[HISS + transition-state theory with a kT/h prefactor] intact Si–Si bond close to the Si4O5N2/Si(001) interface, 0.1 Å into the amorphous Si4O5N2 from interface 2, total charge 0, reaction: Si-Si + H2 → Si-H + H-Si (remark: one path at one site in one model; more than one step, with one saddle converged; not checked against measurements): decadic logarithm of the forward rate constant in 1/s, corrected for zero-point energy, at 125 °C = -15.9, decadic logarithm of the forward rate constant in 1/s, corrected for zero-point energy, at 400 °C = -3.9, log10 kr (s⁻¹, ZPE-corrected, T = 125 °C) = -0.7, log10 kr (s⁻¹, ZPE-corrected, T = 400 °C) = 5.1